First-principles data

r²SCAN predicts that Ba on Hf's site next to interstitial H in monoclinic HfO2 in P21/c (charge -1, atom: O with 1 H at 0.98 Å, 2 Hf at 2.16 to 2.20 Å, 1 O at 2.56 Å and 1 Ba at 2.61 Å, 1.0 Å from the defect) has a net Bader charge on O in the ground state of -1.34 e and a shift in the QTAIM atomic charge of O from its value in the defect-free crystal of -0.05 e.